transition-state theory with Eckart tunneling on r²SCAN-D4//ωB97X-D3(BJ) predicts that the oxidative addition reaction Rh(CH2CHCH2)(CO)2 + Si2H6 → Rh(CH2CHCH2)(SiH3)2(CO)2 in the gas phase (remark: the same calculation in ωB97M-V missed its lab check on rates; may be far slower at low pressure) has a common logarithm of the high-pressure limiting rate coefficient in cm³ molecule⁻¹ s⁻¹ at 100 °C of -19.1, a common logarithm of the high-pressure limiting rate coefficient in cm³ molecule⁻¹ s⁻¹ at 200 °C of -18.2, a common logarithm of the high-pressure limiting rate coefficient in cm³ molecule⁻¹ s⁻¹ at 300 °C of -17.6 and a common logarithm of the high-pressure limiting rate coefficient in cm³ molecule⁻¹ s⁻¹ at 400 °C of -17.2.
transition-state theory with Eckart tunneling on r²SCAN-D4//ωB97X-D3(BJ) predicts that the gas-phase ligand exchange Ni(CH2CHCH2)Cp + SiH3N(CH3)2 → Ni(N(CH3)2)Cp + SiH3CH2CHCH2 (remark: not checked against measurements; needs a change of spin, so may be far slower) has a log10 of the high-pressure-limit rate constant (cm³ molecule⁻¹ s⁻¹) for the triplet pathway at 100 °C of -35.5, a log10 of the high-pressure-limit rate constant (cm³ molecule⁻¹ s⁻¹) for the triplet pathway at 200 °C of -31.3, a log10 of the high-pressure-limit rate constant (cm³ molecule⁻¹ s⁻¹) for the triplet pathway at 300 °C of -28.5 and a log10 of the high-pressure-limit rate constant (cm³ molecule⁻¹ s⁻¹) for the triplet pathway at 400 °C of -26.5.
transition-state theory with Eckart tunneling on r²SCAN-D4//ωB97X-D3(BJ) gives the gas-phase reaction CH3CH2SH + Si(OCH3)(OSiH3)3 → CH3OH + Si(OSiH3)3(SCH2CH3) (second reactant: a molecular model of a methoxy group; surface modeled: silica) (remark: not checked against measurements) a common logarithm of the high-pressure limiting rate coefficient in cm³ molecule⁻¹ s⁻¹ at 100 °C of -32.9, a common logarithm of the high-pressure limiting rate coefficient in cm³ molecule⁻¹ s⁻¹ at 200 °C of -29.6, a common logarithm of the high-pressure limiting rate coefficient in cm³ molecule⁻¹ s⁻¹ at 300 °C of -27.3 and a common logarithm of the high-pressure limiting rate coefficient in cm³ molecule⁻¹ s⁻¹ at 400 °C of -25.7.
transition-state theory with Eckart tunneling on PBE0-D3(BJ)//ωB97X-D3(BJ) gives the exchange reaction SiH2I2(g) + SiH2Cl2(g) → SiHClI2(g) + SiH3Cl(g) (remark: not checked against measurements) a common logarithm of the high-pressure limiting rate coefficient in cm³ molecule⁻¹ s⁻¹ at 100 °C of -36.5, a common logarithm of the high-pressure limiting rate coefficient in cm³ molecule⁻¹ s⁻¹ at 200 °C of -31.9, a common logarithm of the high-pressure limiting rate coefficient in cm³ molecule⁻¹ s⁻¹ at 300 °C of -28.9 and a common logarithm of the high-pressure limiting rate coefficient in cm³ molecule⁻¹ s⁻¹ at 400 °C of -26.8.